First-principles data

Calculations on an O atom (bonded to 2 Ga and 1 Zn; 2.80 Å from the defect) at an O vacancy holding one H (charge -1; as H on metal; the missing O was bonded to 1 Ga and 2 Zn; nearest metals Ga at 1.8 Å, Zn at 2.1 Å, In at 2.5 Å, Zn at 3.0 Å and Zn at 3.4 Å) in InGaZnO4 (amorphous) with DFT-r2SCAN (remark: such values missed their lab check; a learned potential made the glass; metals trap two of the electrons, and in HSE06 such forms are almost never as stable as charge +1; includes a lasting rearrangement of the glass; the sign means little, as η is near 1) yield an electric quadrupole coupling constant C_Q of the O-17 nucleus of 3.51 MHz and a η (EFG) of 0.92.

Calculations on an O atom (bonded to 1 In and 2 Ga at 1.80 to 2.10 Å) in amorphous In-Ga-Zn oxide (In:Ga:Zn = 2:2:1) (defect-free, quenched sample 1) with r2SCAN with semicore states (remark: such values missed their lab check; a learned potential made the glass) yield an electric quadrupole coupling constant C_Q of the O-17 nucleus of 5.12 MHz.

With LAK on r2SCAN geometries, we obtain for an O atom (bonded to 3 In and 1 Zn; to 2 In and 1 Zn without the defect; 3.45 Å from the defect) at an O vacancy (charge +2; the missing O was bonded to 2 In and 1 Zn; nearest metals Zn at 2.0 Å, In at 2.4 Å, In at 2.6 Å, In at 3.1 Å and Zn at 3.1 Å) in a-In–Ga–Zn–O with cation ratio In:Ga:Zn = 4:2:3 (remark: such values missed their lab check; a learned potential made the glass) an electric quadrupole coupling constant C_Q of the O-17 nucleus of -2.51 MHz.

Calculations on an O atom (bonded to 2 In and 2 Zn; 3.86 Å from the defect) at an O vacancy holding two H (charge +2; as one H on metal and a hydroxyl; the missing O was bonded to 1 In and 3 Zn; nearest metals Zn at 2.0 Å, Zn at 2.3 Å, Zn at 2.4 Å, In at 2.4 Å and Zn at 3.2 Å) in amorphous In-Zn oxide (In:Zn = 1:3) with LAK on r2SCAN geometries (remark: such values missed their lab check; a learned potential made the glass) yield an electric quadrupole coupling constant C_Q of the O-17 nucleus of 0.81 MHz.

Calculations on an O atom (bonded to 3 In and 1 Ga; 3.36 Å from the defect) at interstitial H (charge -1; as a hydroxyl; nearest metals Ga at 2.3 Å, In at 2.4 Å, Ga at 2.6 Å, Zn at 2.6 Å and In at 2.6 Å) in a-In–Ga–Zn–O with cation ratio In:Ga:Zn = 1:2:1 with DFT-r2SCAN (remark: such values missed their lab check; a learned potential made the glass; metals trap two of the electrons, and in HSE06 such forms are almost never as stable as charge +1; includes a lasting rearrangement of the glass) yield an electric quadrupole coupling constant C_Q of the O-17 nucleus of -2.73 MHz and a η (EFG) of 0.67.

Calculations on an O atom (bonded to 1 In, 1 Ga and 1 Zn; to 2 Ga and 1 Zn without the defect; 2.05 Å from the defect) at an O vacancy holding one H (charge +1; as H on metal; the missing O was bonded to 1 In, 1 Ga and 1 Zn; nearest metals In at 1.8 Å, Zn at 2.5 Å, Ga at 2.6 Å, In at 3.2 Å and Zn at 3.4 Å) in a-In–Ga–Zn–O with cation ratio In:Ga:Zn = 1:1:4 with HSE06 on r2SCAN geometries (remark: such values missed their lab check; a learned potential made the glass) yield an electric quadrupole coupling constant C_Q of the O-17 nucleus of -3.53 MHz.

With HSE06 on r2SCAN geometries, we obtain for an O atom (bonded to 4 In; 3.78 Å from the defect) at interstitial H (charge -1; as H on metal; nearest metals In at 1.8 Å, Zn at 1.9 Å, Ga at 2.7 Å, In at 2.9 Å and In at 3.3 Å) in amorphous In-Ga-Zn oxide (In:Ga:Zn = 3:1:1) (remark: such values missed their lab check; a learned potential made the glass; usually not the lowest form at this charge) an electric quadrupole coupling constant C_Q of the O-17 nucleus of -1.82 MHz.

Calculations on an O atom (bonded to 1 Ga and 3 Zn at 1.86 to 2.08 Å) in amorphous In-Ga-Zn oxide (In:Ga:Zn = 2:1:3) (defect-free, quenched sample 2) with LAK on r2SCAN geometries (remark: such values missed their lab check; a learned potential made the glass) yield an electric quadrupole coupling constant C_Q of the O-17 nucleus of 2.27 MHz.

With DFT-r2SCAN, we obtain for an O atom (bonded to 1 Ga and 3 Zn at 1.86 to 2.19 Å) in amorphous Ga-Zn oxide (Ga:Zn = 1:5) (defect-free, quenched sample 1) (remark: such values missed their lab check; a learned potential made the glass) an electric quadrupole coupling constant C_Q of the O-17 nucleus of -2.20 MHz and a η (EFG) of 0.61.

Calculations on an O atom (bonded to 3 In and 1 Ga at 2.05 to 2.16 Å) in a-In–Ga–Zn–O with cation ratio In:Ga:Zn = 2:1:2 (defect-free, quenched sample 4) with HSE06 on r2SCAN geometries (remark: such values missed their lab check; a learned potential made the glass) yield an electric quadrupole coupling constant C_Q of the O-17 nucleus of -2.74 MHz.

Calculations on an O atom (neighbours Zn at 1.94 Å (which has 4 O), In at 2.15 Å (4 O), In at 2.21 Å (5 O), In at 2.30 Å (5 O); 2.46 Å from the defect) at an O vacancy holding two H (charge 0; as two H on metals; the missing O was bonded to 3 In; nearest metals In at 1.7 Å, In at 2.3 Å, In at 2.3 Å, In at 3.1 Å and In at 3.6 Å) in amorphous In-Ga-Zn oxide (In:Ga:Zn = 10:1:1) with HSE06 on r2SCAN geometries (remark: such values missed their lab check; a learned potential made the glass) yield an electric quadrupole coupling constant C_Q of the O-17 nucleus of 2.11 MHz and a η (EFG) of 0.73.

Calculations on an O atom (bonded to 2 In and 1 Ga; 3.56 Å from the defect) at interstitial H (charge +1; as a hydroxyl; nearest metals In at 2.6 Å, Ga at 2.6 Å, In at 2.8 Å, In at 3.1 Å and In at 3.1 Å) in a-In–Ga–Zn–O with cation ratio In:Ga:Zn = 3:2:1 with HSE06 on r2SCAN geometries (remark: such values missed their lab check; a learned potential made the glass; includes a lasting rearrangement of the glass) yield an electric quadrupole coupling constant C_Q of the O-17 nucleus of 5.40 MHz.

With HSE06 on r2SCAN geometries, we obtain for an O atom (bonded to 4 Ga at 1.89 to 2.24 Å) in Ga2O3 (amorphous) (defect-free, quenched sample 4) (remark: such values missed their lab check; a learned potential made the glass) an electric quadrupole coupling constant C_Q of the O-17 nucleus of 2.80 MHz.

Calculations on an O atom (bonded to 1 In and 3 Zn; 3.19 Å from the defect) at interstitial H (charge -1; as H on metal; nearest metals Ga at 1.7 Å, In at 1.9 Å, Zn at 2.7 Å, In at 3.1 Å and Zn at 3.2 Å) in a-In–Ga–Zn–O with cation ratio In:Ga:Zn = 1:1:2 with DFT-r2SCAN (remark: such values missed their lab check; a learned potential made the glass; usually not the lowest form at this charge) yield an electric quadrupole coupling constant C_Q of the O-17 nucleus of 2.27 MHz and a η (EFG) of 0.54.

Calculations on an O atom (bonded to 2 Ga and 1 Zn; 3.52 Å from the defect) at interstitial H (charge -1; as a hydroxyl; nearest metals Ga at 2.3 Å, Zn at 2.4 Å, Ga at 2.5 Å, Ga at 2.6 Å and Ga at 2.7 Å) in amorphous Ga-Zn-O with Ga:Zn = 5:1 with DFT-r2SCAN (remark: such values missed their lab check; a learned potential made the glass; metals trap two of the electrons, and in HSE06 such forms are almost never as stable as charge +1; includes a lasting rearrangement of the glass) yield an electric quadrupole coupling constant C_Q of the O-17 nucleus of 4.48 MHz and a η (EFG) of 0.61.

With DFT-r2SCAN, we obtain for an O atom (bonded to 1 In and 2 Ga at 1.83 to 2.16 Å) (the lower in coupling of 2 such) in a-In–Ga–Zn–O with cation ratio In:Ga:Zn = 1:4:1 (defect-free, quenched sample 1) (remark: such values missed their lab check; a learned potential made the glass) an electric quadrupole coupling constant C_Q of the O-17 nucleus of 4.06 MHz and a η (EFG) of 0.49.

With HSE06 on r2SCAN geometries, we obtain for an O atom (bonded to 2 In and 1 Ga at 1.82 to 2.28 Å) in amorphous In-Ga-O with In:Ga = 3:1 (defect-free, quenched sample 3) (remark: such values missed their lab check; a learned potential made the glass) an electric quadrupole coupling constant C_Q of the O-17 nucleus of 1.65 MHz.

Calculations on an O atom (bonded to 2 In and 2 Zn; 3.40 Å from the defect) at an O vacancy (charge 0; the missing O was bonded to 3 In and 1 Zn; nearest metals In at 1.7 Å, In at 1.8 Å, In at 2.7 Å, Zn at 2.7 Å and In at 3.6 Å) in a-In–Ga–Zn–O with cation ratio In:Ga:Zn = 5:1:3 with HSE06 on r2SCAN geometries (remark: such values missed their lab check; a learned potential made the glass) yield an electric quadrupole coupling constant C_Q of the O-17 nucleus of -2.04 MHz.

With HSE06 on r2SCAN geometries, we obtain for an O atom (bonded to 1 In, 1 Ga and 1 Zn; 2.75 Å from the defect) at interstitial H (charge -1; as a hydroxyl; nearest metals Zn at 2.2 Å, Ga at 2.5 Å, Ga at 2.7 Å, In at 2.8 Å and Ga at 3.0 Å) in a-In–Ga–Zn–O with cation ratio In:Ga:Zn = 1:3:2 (remark: such values missed their lab check; a learned potential made the glass; it may ionize in a larger cell; metals trap two of the electrons, and in HSE06 such forms are almost never as stable as charge +1; includes a lasting rearrangement of the glass) an electric quadrupole coupling constant C_Q of the O-17 nucleus of 5.20 MHz.

Calculations on an O atom (bonded to 3 In and 1 Ga at 1.95 to 2.45 Å) in a-In–Ga–Zn–O with cation ratio In:Ga:Zn = 2:1:1 (defect-free, quenched sample 7) with HSE06 on r2SCAN geometries (remark: such values missed their lab check; a learned potential made the glass) yield an electric quadrupole coupling constant C_Q of the O-17 nucleus of 2.91 MHz.

Calculations on an O atom (bonded to 4 In at 2.06 to 2.27 Å) in In2O3 (amorphous) (defect-free, quenched sample 3) with HSE06 on r2SCAN geometries (remark: such values missed their lab check; a learned potential made the glass) yield an electric quadrupole coupling constant C_Q of the O-17 nucleus of 2.53 MHz.

With LAK on r2SCAN geometries, we obtain for an O atom (neighbours Ga at 1.90 Å (which has 4 O), Zn at 1.98 Å (4 O), In at 2.13 Å (5 O); 1.72 Å from the defect) at an O vacancy (charge +2; the missing O was bonded to 3 In and 1 Ga; nearest metals Ga at 2.2 Å, In at 2.3 Å, In at 2.4 Å, In at 2.5 Å and Zn at 3.2 Å) in a-In–Ga–Zn–O with cation ratio In:Ga:Zn = 3:1:2 (remark: such values missed their lab check; a learned potential made the glass) an electric quadrupole coupling constant C_Q of the O-17 nucleus of 2.18 MHz and a η (EFG) of 0.71.

Calculations on an O atom (bonded to 3 Ga at 1.81 to 2.04 Å) in amorphous In-Ga-O with In:Ga = 1:1 (defect-free, quenched sample 3) with DFT-r2SCAN (remark: such values missed their lab check; a learned potential made the glass) yield an electric quadrupole coupling constant C_Q of the O-17 nucleus of 5.70 MHz and a η (EFG) of 0.69.

Calculations on an O atom (bonded to 2 In and 2 Zn at 1.89 to 2.30 Å) in amorphous In-Zn oxide (In:Zn = 1:2) (defect-free, quenched sample 2) with LAK on r2SCAN geometries (remark: such values missed their lab check; a learned potential made the glass) yield an electric quadrupole coupling constant C_Q of the O-17 nucleus of -1.85 MHz.